Computed values

| Crystal | Symmetry | System | Method | Remark | Result |
|---|---|---|---|---|---|
| isolated neutral K–Re atom pair | - | lowest-lying state found, measured from the free-atom dissociation limit | scalar-relativistic LDA | not checked against measurements; lacks spin-orbit coupling, which matters here | interaction energy (1.6 Å apart) 9.502 eV; interaction energy (1.8 Å apart) 3.585 eV; interaction energy (2 Å apart) 1.545 eV; interaction energy (2.2 Å apart) 0.407 eV; interaction energy (2.4 Å apart) -0.267 eV; interaction energy (2.6 Å apart) -0.644 eV |
| the reaction Rh(C2H4)2(acac)(g) + 9/2 CH3OH(g) → Rh(s) + Hacac(g) + 9/2 HCHO(g) + 4 CH4(g) | - | Hacac: acetylacetone (enol), acac: acetylacetonate | optB88-vdW//rev-vdW-DF2 | this method missed its lab check, putting depositions too far uphill | electronic reaction energy 0.39 eV; reaction free energy with each gas at 1 bar (200 °C) -2.85 eV; reaction free energy with each gas at 1 bar (300 °C) -3.40 eV; reaction free energy with each gas at 1 bar (400 °C) -3.94 eV |
| 4H-SiC | No. 186 | Cr_Si, 4H polytype, charge -1, spin 3/2, on the quasi-cubic site of Si, about Cs symmetry, nucleus: Si with 4 C at 1.86 to 1.90 Å, 3.05 Å from the atom with the most spin, mean of 2 alike | DD-PBE0 on HSE06 geometries | - | net spin on the atom (in its Voronoi cell) 0.006 electrons |
| RuCp2 adsorbed on Ru(0001) precovered with 1.9 (Cp) per nm² | - | simulation cell of 1.59 nm² in the surface plane | rev-vdW-DF2 | - | longest Ru-C bond length within the adsorbate 2.19 Å; longest C-C bond length within the adsorbate 1.44 Å |
| glassy InGaZnO4 | - | O atom (bonded to 2 In, 1 Ga and 1 Zn; 3.87 Å from the defect) at an O vacancy holding one H (charge +1; as H on metal; the missing O was bonded to 1 In, 1 Ga and 1 Zn; nearest metals Ga at 1.8 Å, Zn at 2.1 Å, In at 2.4 Å, Zn at 3.0 Å and Ga at 3.5 Å) | DFT (r2SCAN) | not checked against measurements; a learned potential made the glass; includes a lasting rearrangement of the glass; without the cell's charged background, about 0.2 eV higher per unit of positive charge; with the core hole its sign may differ | initial-state O 1s binding-energy shift (relative to its element's mean in the defect-free film) 0.74 eV; initial-state O 1s binding-energy shift (relative to the same atom without the defect) -0.07 eV |
| (0001) LaF3 surface | - | reaction La* + 3 F* + HI(g) → La vacancy + LaF2I(g) + HF(g) at a top La atom (originally bonded to 9 F), lateral cell area of 1.33 nm² | ωB97M-V//r²SCAN+rVV10 | r2SCAN+rVV10 missed its lab check on which materials etch | overall reaction energy per atom removed 6.47 eV |
| unsupported 6-cation-layer ZrO2 (001) slab cleaved from the tetragonal P42/nmc phase | - | 3.6 x 3.6 x 5.2 Å reference cell for hkl, uncovered surfaces | r²SCAN+rVV10 | not checked against measurements | mean bond length in cation layer 1 (counted from the surface, mean of both faces) 2.054 Å; mean bond length in cation layer 2 (counted from the surface, mean of both faces) 2.117 Å; mean bond length in cation layer 3 (counted from the surface, mean of both faces) 2.137 Å |
| amorphous Ga-Zn oxide (Ga:Zn = 1:1) | - | O atom (bonded to 2 Ga and 1 Zn; 3.38 Å from the defect) at interstitial H (charge -1; as H on metal; nearest metals Zn at 1.7 Å, Zn at 1.9 Å, Ga at 2.4 Å, Ga at 3.2 Å and Zn at 3.3 Å) | DFT (r2SCAN) | such values missed their lab check; a learned potential made the glass; usually not the lowest form at this charge | quadrupole coupling C_Q of ¹⁷O 4.87 MHz; field-gradient asymmetry η 0.79 |
| gas-phase reaction e + VF → V⁺ + F + 2e | - | - | B2GP-PLYP-D3(BJ)//ωB97X-D3(BJ) | not checked against measurements | thermochemical threshold energy at 0 K 12.15 eV |
| Si0.5Ge0.5(100) 2×1 with a single H bonded to each dimer atom | - | etch step (*Ge)2GeF2 + HF(g) → (*Ge)GeF3 + *GeH (HF breaking the Ge-Ge back bond; once the site has reacted with 1 HF), lateral cell area of 1.22 nm² | ωB97M-V//r²SCAN+rVV10 with a CCSD(T) cluster correction | r2SCAN+rVV10 missed its lab check on barriers; one random arrangement of the alloy | activation barrier (from the adsorbed state) 2.26 eV; transition-state energy (relative to the separated reactants) 1.84 eV; reverse barrier 1.89 eV |
| oxygen vacancy in amorphous Ga2O3 | - | number of atoms: 180, sample index: 5 | HSE06 (relaxed in HSE06) + transition-state theory with r²SCAN prefactors | a learned potential made the glass; not checked against measurements | log10 of the defect's diffusivity in cm²/s (at 100 °C, Fermi level at the conduction band minimum, with trapping at charge 0) -33.9; log10 of the defect's diffusivity in cm²/s (at 200 °C, Fermi level at the conduction band minimum, with trapping at charge 0) -26.7; log10 of the defect's diffusivity in cm²/s (at 300 °C, Fermi level at the conduction band minimum, with trapping at charge 0) -22.1; log10 of the defect's diffusivity in cm²/s (at 400 °C, Fermi level at the conduction band minimum, with trapping at charge 0) -18.9 |
| periclase (MgO) | - | Sb_Mg, [defect] = 1×10²⁰ cm⁻³, q = +1, ignoring scattering from mobile carriers | PBEsol (partly with r²SCAN force constants) + T-matrix and Boltzmann transport | the same calculation in r2SCAN missed its lab check on dopants that give free carriers | mean phonon-defect scattering rate from the mass change alone (2 THz) 2.7 ns⁻¹; mean phonon-defect scattering rate from the mass change alone (3 THz) 39 ns⁻¹; mean phonon-defect scattering rate from the mass change alone (4 THz) 400 ns⁻¹; mean phonon-defect scattering rate from the mass change alone (6 THz) 62 ns⁻¹; mean phonon-defect scattering rate from the mass change alone (8 THz) 26 ns⁻¹; mean phonon-defect scattering rate from the mass change alone (12 THz) 20 ns⁻¹ |
| Si at the W(001)/TiN(001) coincidence interface | - | areal solute density 1/0.80 nm⁻², commensurate 8:9 surface cells, θ = 45°, ε(TiN) = -0.2%, -0.2% | DFT (r2SCAN) | not checked against measurements; an idealized interface, with no sites tried inside the TiN | free-surface segregation energy from a substitutional site in bulk W (negative if bound) (solute on the TiN fracture surface) 0.33 eV |
| reaction WBr5(g) → W(s) + 5/2 Br2(g) | - | - | rev-vdW-DF2 | this method missed its lab check, putting depositions too far uphill | electronic reaction energy 3.13 eV; reaction free energy with each gas at 1 bar (200 °C) 2.22 eV; reaction free energy with each gas at 1 bar (300 °C) 2.04 eV; reaction free energy with each gas at 1 bar (400 °C) 1.87 eV |
| Al substituting for Sc at the Σ11 (113)[1-10] symmetric tilt grain boundary in L12 Al3Sc | - | solute coverage of 0.9 nm⁻² | PBEsol + Landauer transport | the same calculation in r2SCAN missed its lab check on pure metals' clean boundaries; may not be converged | specific resistance added to the clean boundary's -0.18 fΩ m²; specific resistance 1.53 fΩ m²; mean electron reflection probability 46.8 %; Landauer conductance per area 0.3059 ×10¹⁵ S/m² |
| the Σ5 (210)[001] symmetric tilt grain boundary in rock-salt HfN | - | - | DFT (PBEsol) | not checked against measurements | grain boundary energy 1.952 J/m² |
| the gas-phase dissociative electron attachment e⁻ + nBuOH → nPr⁻ + CH2OH | - | parent molecule: 1-butanol | PBE0-D3(BJ)//ωB97X-D3(BJ) | not checked against measurements | thermochemical threshold energy at 0 K 3.66 eV |
| the 180° domain wall on (110) in polar orthorhombic (Pca21) Hf0.5Zr0.5O2 | - | with the tetragonal pattern reversed and the polar layers in register, cations ordered in planes that alternate along c | HSE06 on r²SCAN+rVV10 geometries | not checked against measurements | calculated band gap (of a single domain, on the supercell's k-mesh) 5.63 eV; calculated band gap (with the walls, on the supercell's k-mesh) 5.66 eV; valence band edge relative to a single domain's -0.02 eV; conduction band edge relative to a single domain's 0.00 eV |
| OH⁻-mediated Si–N bond breaking in the Si(NHSiH3)3-NH2 cluster model of silicon nitride in water | - | associative pathway, 3 additional explicit waters, etchant concentration 1 mol/L | r²SCAN-D4/SMD//B3LYP-D4 | this method missed its lab check; in ωB97M-V/SMD it lies below a neighboring minimum, so is no barrier from that side | Gibbs energy of the third transition state relative to the separated reactants (Si-N breaks and H transfer, 25 °C) 2.6 kJ/mol |
| fluorite-structured CoSi2(111)-Si surface with 1 H adatom/cell | - | as-cut d_12 = 0.77 Å, second layer (Co), 147 Å² surface cell | r²SCAN + Boltzmann transport | this method missed its lab check on pure metals | diffuseness 1 - p of electron scattering (share of drift momentum lost, 0 if specular) 0.367; added resistivity times thickness per surface of a thick film 6.93 μΩ cm nm; diffuse-scattering cross-section per defect 7.8 Å²; rise in resistivity times thickness over the clean surface's, scaled to one defect per nm² 1.48 μΩ cm nm |
| H-covered Si(001)-2×1, strained by +1.5% in its plane | - | reaction PH3(g) + H* → PH2* + H2(g) (exchange with a surface group; the two bonds swap partners) at a surface Si atom, 2.44 nm² slab cell | r²SCAN+rVV10 | not checked against measurements | adsorption energy before reaction (negative if bound) -0.22 eV; reaction energy (from the separated reactants to the separated products) -0.27 eV; reaction energy (from the separated reactants to the adsorbed products, before desorption) -0.29 eV; desorption energy of the gaseous product 0.03 eV |
| β-Si3N4(0001) termination carrying 6.0 NH2 + 6.0 NH per nm² | - | C atom (in C4H10AlO; bonded to 3 H and Al) of the adsorbed product of the step N-H* + AlMe2(OiPr) → N-AlMe(OiPr)* + CH4, coverage 0.67 × 10¹⁴ cm⁻² | PBEsol ΔSCF on r²SCAN+rVV10 geometries | its lab check passed, but had no case like this; the product may have lower forms | core-level C 1s binding energy (from the vacuum level of the adsorbate-free surface, calibrated to one measured line) 287.50 eV |
| the reaction CH3CH(CH)NC(CH3)NCH(CH3)CH3* → CH3CH(CH3)NC(CH3)N* + CH3CHCH* on Al/Co-terminated CoAl(110) | - | - | r²SCAN+rVV10//rev-vdW-DF2 | not checked against measurements; the program warned about an electronic state; the slab's lower magnetic state isn't used | reaction energy (each species adsorbed separately) -0.53 eV |
| gaseous AlHCl | - | name: chlorohydridoaluminium | binary-encounter-Bethe (BEB) theory on Hartree-Fock orbitals with an ωB97M-V threshold | not checked against measurements | total electron-impact ionization cross section at 10 eV 0.334 Å²; total electron-impact ionization cross section at 12 eV 0.666 Å²; total electron-impact ionization cross section at 15 eV 1.68 Å²; total electron-impact ionization cross section at 20 eV 3.57 Å²; total electron-impact ionization cross section at 30 eV 5.69 Å²; total electron-impact ionization cross section at 50 eV 6.96 Å² |